Hg3SSe2 (P3m1)
functional: r²SCAN
volume: 28.5 Å³/atom

B3GaAlSb5 (R3m)
functional: PET-OMAD-S (machine-learned potential)
energy of formation: 0.32 eV/atom

chi-WCo3, +3% biaxial strain parallel to (10-10), zero out-of-plane strain
functional: HSE06
remark: doubtful: this method may have relaxed the cell to another structure than the given one
density of states within about 0.2 eV of the Fermi level: 0.362 states/eV per atom
spin polarisation near the Fermi level: 28.19 %
largest spin moment on one atom: 2.120 μB
energy relative to the unstrained cell: -172.1 meV/atom
mean in-plane stress, positive in tension: -10.10 GPa

Si5C3 (Amm2), at a pressure of 8 GPa
functional: TM
volume: 11.4 Å³/atom

KBrF2 (P63/mmc)
functional: PBE0-1/3+SOC
calculated smallest direct gap: 5.801 eV
elastic constant C11: 23.44 GPa
elastic constant C12: 10.68 GPa
elastic constant C13: 14.63 GPa
elastic constant C33: 35.01 GPa
elastic constant C44: -0.27 GPa

HfNb2C3 (P-3m1)
functional: r²SCAN
remark: without LO-TO splitting
top optical phonon: 677 cm-1

ScRhZn4 (F-43m)
functional: TASK
hole mass (harmonic mean over directions): 0.145 m_e

Sc2PtO2 (I4/mmm)
functional: GGA-PBEsol
remark: without LO-TO splitting
top optical phonon: 637 cm-1